DFT results

[RPBE + transition-state theory with a kT/h prefactor] a regular In-O bond near the interface of amorphous SiO2 on amorphous InGaZnO4 (model 2), 0.4 Å into the amorphous SiO2 from interface 1, total charge 0, reaction: among the atoms of In-O + HCl, a step that breaks In-O, In-O and In-O and forms In-O, In-O, In-Cl and Zn-O (remark: one path at one site in one model; a more direct path may be much lower; an end point may not be fully relaxed; may include a change elsewhere in the stack; not checked against measurements): log10 of the forward rate per second (at 125 °C) = 6.6, log10 of the forward rate per second (at 400 °C) = 9.4, log10 of the reverse rate per second (at 125 °C) = 4.8, log10 of the reverse rate per second (at 400 °C) = 8.4